Calculated properties

[r2SCAN meta-GGA] LaPd₂B₂C (I4/mmm): formation enthalpy = -0.6 eV atom⁻¹
[r2SCAN meta-GGA] Mg14AlSn (P-6m2): formation enthalpy = 0.0 eV atom⁻¹
[r2SCAN meta-GGA] CaY₂Ge₄O₁₂ (Cmme): formation enthalpy = -2.6 eV atom⁻¹
[r2SCAN meta-GGA] NaSrBr₃ (R-3): formation enthalpy = -2.1 eV atom⁻¹